First-principles data

Sn3SSe2 (P-3m1), at 1.5 GPa by PBEsol -> volume 24.7 Å³/atom
wurtzite BeTe (P6₃mc, no. 186) by LDA -> volume 21.3 Å³/atom
WMoIrO9 (P4mm), at 3 GPa by PBEsol -> volume 13.2 Å³/atom
HfSi₂O₆ (C2, no. 5) by LDA -> volume 13.4 Å³/atom
NbBi intermetallic (I4₁md, no. 109), +0.8% biaxial strain parallel to (001) by PW91 -> volume 23.4 Å³/atom
AuBSi (P6₃/mmc, no. 194) by PBEsol -> volume 13.7 Å³/atom
iron copper silicide FeCuSi₄ (R3̄m, no. 166) by r2SCAN -> volume 13.3 Å³/atom
Cd5Se4Te (I-4m2) by PBEsol -> volume 29.4 Å³/atom